Simulation summary

| formula | symmetry | system | method | result | experiment |
|---|---|---|---|---|---|
| zinc-blende SiGe | - | - | PBE | mean electron effective mass 0.27 electron masses | - |
| gallium arsenide | - | - | PBEsol | lattice constant a 5.661 Å; density 5.295 g/cm³; mean distance to the nearest neighbour 2.451 Å; shortest distance from As to its first shell of neighbours 2.451 Å; longest distance from As to its first shell of neighbours 2.451 Å | a = 5.65 Å (300 K), density 5.32 g/cm³ (semi-insulating) |
| BN | F-43m | +3.6% uniaxial strain along [001], other dimensions held | PET-OMat-S (machine-learned potential) | energy relative to the unstrained cell 17.24 meV/atom; uniaxial stress, positive in tension 25.95 GPa | - |
| AgCuIn2 | Pmm2 | - | PBE | density of states within about 0.2 eV of the Fermi level 0.295 states/eV per atom; mean Fermi velocity 9.749 10⁵ m/s | - |